Computed values

We ran HSE06-D3(BJ) on r2SCAN+rVV10 geometries on a bilayer of α-In2Se3 (fourfold side down) on α-In2Se3 (fourfold side up) midway between AcBbA BcCaB and AcBbA CaAbC stacking (at +1% biaxial strain, sites lettered from the bottom, anions in capitals) (remark: not checked against measurements; a layer's own planes slip at some shifts, so it may keep its form only by symmetry; sensitive to the layer spacing, which this method didn't relax) and found that its energy difference from the AcBbA BcCaB-stacked bilayer is 33.47 meV per unit cell.